{"formula": "cubic Ba₂PbUO₆", "sg": "Fm3̄m", "xc": "DFT-r2SCAN", "Vzz(Ba) [×10²¹ V/m²]": 0.00, "Vzz(Pb) [×10²¹ V/m²]": 0.00, "Vzz(U) [×10²¹ V/m²]": 0.00, "Vzz(O) [×10²¹ V/m²]": 0.88, "quadrupole asymmetry parameter for oxygen": 0.00, "O quadrupolar coupling magnitude [MHz]": 0.547}
{"formula": "tetragonal CuInGa₄Te₈", "sg": "P4̄2m", "xc": "r²SCAN+rVV10 shifted to the HSE06 gap", "static index of refraction (electronic only)": 3.17, "high-frequency relative permittivity": 10.0, "n at 589 nm": 3.65, "zero-frequency electronic birefringence Δn(0)": 0.056, "refractive-index anisotropy at 589 nm": 0.505, "absorption threshold for vertical transitions at α = 1 μm⁻¹ [eV]": 1.22}